Computed values

clean (0001) surface of ruthenium, reaction [C2H3O2]* + Ti(NMe2)4 → NMe2* + [C2H3O2]Ti(NMe2)3* (Ti(NMe2)4 = tetrakis(dimethylamido)titanium) at a full inhibitor layer of acetic acid (bound by AcOH → C2H3O2* + ½ H2; 7.6 per nm²), 1.57 nm² cell by rev-vdW-DF2//r²SCAN+rVV10 (remark: not checked against measurements; a surface atom is drawn up, over an unknown barrier; from a constrained structure, not a true saddle; its electronic state is in doubt) -> E<sub>TS</sub> − E(separated reactants) 5.88 eV, energy barrier with respect to the adsorbed state 6.35 eV
amorphous HfO<sub>2</sub> with 6.7 OH/nm², reaction [C5H7O2]* + Ru(EtCp)2 → EtCp* + [C5H7O2]Ru(EtCp)* (Ru(EtCp)2 = bis(ethylcyclopentadienyl)ruthenium) at a full inhibitor layer of acetylacetone (enol) (bound by Hacac + OH* → C5H7O2* + H2O; 3.3 per nm²), 1.19 nm² cell by ωB97M-V//r²SCAN+rVV10 (remark: not checked against measurements; from a constrained structure, not a true saddle; one patch of a glass that a learned potential made) -> E<sub>TS</sub> − E(separated reactants) 4.01 eV
α-Al<sub>2</sub>O<sub>3</sub>(0001), hydroxylated, 15.3 bridging OH groups/nm², reaction O-AlMe2* + O3 → O-AlMe(OOOMe)* (oxidant's insertion; following O-H* + AlMe3 → O-AlMe2* + CH4; the grafted Al is bonded to one O and one OH of the surface), 1.37 nm² cell by r²SCAN+rVV10 (remark: not checked against measurements; a barrierless path may exist; a lower path may exist; a spin crossing wasn't calculated; its electronic state is in doubt; one determinant describes ozone poorly) -> saddle-point energy relative to the separated reactants -1.36 eV, energy barrier of the reverse step 2.18 eV
Ge(100)-(2×1), with one H on each dimer atom, reaction Ge-H* + SiH4 → Ge-SiH3* + H2, 1.28 nm² cell by ωB97M-V//r²SCAN+rVV10 with a CCSD(T) cluster correction (remark: r2SCAN+rVV10 missed its lab check on barriers; other bonds change too) -> E<sub>TS</sub> − E(separated reactants) 2.04 eV
amorphous SiO<sub>2</sub> with 4.1 OH/nm², reaction O-H* + Hf(MeCp)2Me2 → O-Hf(MeCp)2Me* + CH4 (Hf(MeCp)2Me2 = dimethylbis(methylcyclopentadienyl)hafnium) at a full inhibitor layer of bis(dimethylamino)dimethylsilane (bound by SiMe2(NMe2)2 + H* → SiC4H12N* + C2H7N; 2.1 per nm²), less one molecule per cell,, 1.45 nm² cell by HSE06-D3(BJ)//r²SCAN+rVV10 (remark: not checked against measurements; one patch of a glass that a learned potential made; the reference layer relaxed to a lower form; the slab has a lower form) -> E<sub>TS</sub> − E(separated reactants) -0.10 eV, energy barrier with respect to the adsorbed state 0.92 eV, TS energy on the inhibited surface relative to that on the uninhibited surface, each at its best site 0.48 eV, adsorbed-product state energy with respect to the isolated reactants -2.08 eV, E(separated products) − E(separated reactants) -2.20 eV
clean (110) surface of tungsten, reaction [C5H4N]* + Hf(MeCp)2Me(OMe) → Me* + [C5H4N]Hf(MeCp)2(OMe)* (Hf(MeCp)2Me(OMe) = methoxo(methyl)bis(methylcyclopentadienyl)hafnium) at a full inhibitor layer of pyridine (bound by pyridine → C5H4N* + ½ H2; 4.7 per nm²), less one molecule per cell,, 1.48 nm² cell by optB88-vdW//r²SCAN+rVV10 (remark: not checked against measurements; the top may be a constrained point on the way into the layer) -> E<sub>TS</sub> − E(separated reactants) 0.28 eV
amorphous Si<sub>3</sub>N<sub>4</sub>, surface groups: 4.3 NH<sub>2</sub>/nm² + 4.3 NH/nm², reaction [C2H3O2]* + Ru(EtCp)(dmpd) → dmpd* + [C2H3O2]Ru(EtCp) (Ru(EtCp)(dmpd) = (2,4-dimethylpentadienyl)(ethylcyclopentadienyl)ruthenium) at a full inhibitor layer of acetic acid (bound by AcOH + NH2* → C2H3O2* + NH3; 4.3 per nm²), less one molecule per cell,, 1.16 nm² cell by optB88-vdW//r²SCAN+rVV10 (remark: not checked against measurements; from a constrained structure, not a true saddle; its edge-sharing tetrahedra may be unusually reactive; one patch of a glass that a learned potential made; the slab has a lower form) -> E<sub>TS</sub> − E(separated reactants) 3.64 eV, energy barrier with respect to the adsorbed state 4.90 eV